hybrid DFT (HSE06) run on AlN, B–Zr complex (B_Al–Zr_Al), charge -1, spin 1, about Cs symmetry, nucleus: Al with 4 N at 1.90 to 1.91 Å, 2.97 Å from the atom with the most spin, mean of 2 alike (remark: sensitive to the k-mesh; the isotropic part lacks core polarization) finished: principal ²⁷Al hyperfine value (smallest in size) = 5.99 MHz, principal ²⁷Al hyperfine value (middle in size) = 6.24 MHz, principal ²⁷Al hyperfine value (largest in size) = 17.1 MHz
hybrid DFT (HSE06) run on corundum (Al2O3), C–Ca complex (C_Al–Ca_Al), charge -1, spin 1/2, about C1 symmetry, nucleus: Al with 6 O at 1.83 to 1.97 Å, 2.7 Å from the atom with the most spin (remark: the isotropic part lacks core polarization) finished: principal ²⁷Al hyperfine value (smallest in size) = 29.9 MHz, principal ²⁷Al hyperfine value (middle in size) = 30.4 MHz, principal ²⁷Al hyperfine value (largest in size) = 37.2 MHz
hybrid DFT (HSE06) run on h-BN (space group P63/mmc), Al–N complex (Al_B–N_B), at the measured lattice, charge -1, spin 1/2, about C1 symmetry, nucleus: Al with 3 N at 1.80 Å, part of the defect, 2.41 Å from the atom with the most spin (remark: this charge is never the stable one; a lower, rearranged state exists; the isotropic part lacks core polarization) finished: principal ²⁷Al hyperfine value (smallest in size) = 375 MHz, principal ²⁷Al hyperfine value (middle in size) = 377 MHz, principal ²⁷Al hyperfine value (largest in size) = 464 MHz
hybrid DFT (HSE06) run on 4H-SiC, Al–Al complex (Al_Si–Al_Si), 4H polytype, charge -1, spin 1/2, on the hexagonal site of Si and the hexagonal site of Si, about Cs symmetry, nucleus: Al with 4 C at 1.96 to 2.01 Å, part of the defect, 2.0 Å from the atom with the most spin, mean of 2 alike (remark: the isotropic part lacks core polarization) finished: principal ²⁷Al hyperfine value (smallest in size) = -15.8 MHz, principal ²⁷Al hyperfine value (middle in size) = -42.7 MHz, principal ²⁷Al hyperfine value (largest in size) = -44.0 MHz